Calculated properties

PET-OMat-S+D3(BJ) (machine-learned potential) run on ordered W0.75Mo0.25Se2 (Pmm2, #25), uniaxially strained by +1.5% along [010] finished: strain-induced change in total energy = 0.729 meV/atom, uniaxial stress (+ tensile, − compressive) = 0.744 GPa